C11H16O2 [No. 4] by r2SCAN+rVV10 -> CBM effective mass 9.60 m_e
LaMg2 [No. 191] by DFT (r2SCAN) -> mean Bader atomic volume of lanthanum 32.3 Å³, mean Bader atomic volume of magnesium 26.5 Å³